Calculated properties

## Mg_6/SiO₂(101) (α-cristobalite, 2.4 OSiMe3 nm⁻², 2.4 OH nm⁻²), unreacted with the surface
DFT-PBEsol results
remark: the same calculation in r2SCAN+rVV10 missed its lab check; may include a change of the surface itself; an atom lies within the surface; rests on an intact structure that is metastable against reacting with the surface; the flat form isn't level
total energy difference, heaped or upright configuration minus flat-lying configuration: -0.87 eV

## 2-atom bismuth cluster supported on clean CoSi₂(111) with Si-Co-Si trilayer termination, unreacted with the surface
RPBE results
remark: the same calculation in r2SCAN+rVV10 missed its lab check
total energy difference, heaped or upright configuration minus flat-lying configuration: 2.50 eV

## Zn cluster with 2 atoms on Mo(110), unreacted with the surface
RPBE results
remark: the same calculation in r2SCAN+rVV10 missed its lab check
total energy difference, heaped or upright configuration minus flat-lying configuration: 0.93 eV

## Fe_4 on one layer of hexagonal BN (h-BN), unreacted with the surface
r²SCAN+rVV10 results
remark: this method missed its lab check; the flat form isn't level
total energy difference, heaped or upright configuration minus flat-lying configuration: -0.65 eV

## cluster of 6 Mg atoms on a single layer of 1T-HfS₂, unreacted with the surface
r²SCAN+rVV10 results
remark: this method missed its lab check; the flat form isn't level
total energy difference, heaped or upright configuration minus flat-lying configuration: -0.54 eV

## Sb 3-atom cluster supported on TiN(111) with a complete O layer occupying the next layer of N sites, unreacted with the surface
DFT-PBEsol results
remark: the same calculation in r2SCAN+rVV10 missed its lab check; an idealized termination
total energy difference, heaped or upright configuration minus flat-lying configuration: 1.20 eV

## cluster of 5 In atoms on a single layer of 1T-SnS₂, unreacted with the surface
r²SCAN+rVV10 results
remark: this method missed its lab check
total energy difference, heaped or upright configuration minus flat-lying configuration: -0.04 eV

## Nb cluster with 4 atoms on Al(111), unreacted with the surface
RPBE results
remark: the same calculation in r2SCAN+rVV10 missed its lab check; rests on an intact structure that is metastable against reacting with the surface
total energy difference, heaped or upright configuration minus flat-lying configuration: 0.78 eV

## a 5-atom Mg cluster on Ag(111), unreacted with the surface
RPBE results
remark: the same calculation in r2SCAN+rVV10 missed its lab check
total energy difference, heaped or upright configuration minus flat-lying configuration: 0.23 eV

## 3-atom Zn cluster on the bare, p(2×2)-reconstructed Ge(100) surface with buckled dimers, unreacted with the surface
rev-vdW-DF2 results
remark: the same calculation in r2SCAN+rVV10 missed its lab check; may include a change of the surface itself
total energy difference, heaped or upright configuration minus flat-lying configuration: 0.61 eV

## Ag_n (n = 6) on bare rutile-phase TiO₂(110), unreacted with the surface
DFT-PBEsol results
remark: the same calculation in r2SCAN+rVV10 missed its lab check; depends on the slab's thickness
total energy difference, heaped or upright configuration minus flat-lying configuration: -0.42 eV

## Fe_5 cluster on the clean AlN(101̄0) surface, unreacted with the surface
rev-vdW-DF2 results
remark: the same calculation in r2SCAN+rVV10 missed its lab check
total energy difference, heaped or upright configuration minus flat-lying configuration: 0.59 eV

## Au_3 cluster on the clean RuAl(110) surface, unreacted with the surface
DFT-PBEsol results
remark: the same calculation in r2SCAN+rVV10 missed its lab check
total energy difference, heaped or upright configuration minus flat-lying configuration: 0.97 eV

## a 4-atom Rh cluster on bare IrO2(110), unreacted with the surface
r²SCAN+rVV10 results
remark: this method missed its lab check; may include a change of the surface itself; the thin slab distorts
total energy difference, heaped or upright configuration minus flat-lying configuration: 0.93 eV

## Sn_6 cluster on the clean RuO₂(110) surface, unreacted with the surface
r²SCAN+rVV10 results
remark: this method missed its lab check; a larger cell may hold a lower, longer shape; the slab's magnetism may be an artefact; the flat form isn't level
total energy difference, heaped or upright configuration minus flat-lying configuration: 1.06 eV

## 4-atom Pt cluster on hydroxylated monoclinic HfO₂(1̄11), with 2.3 terminal OH and 2.3 bridging OH per nm², unreacted with the surface
rev-vdW-DF2 results
remark: the same calculation in r2SCAN+rVV10 missed its lab check
total energy difference, heaped or upright configuration minus flat-lying configuration: -0.64 eV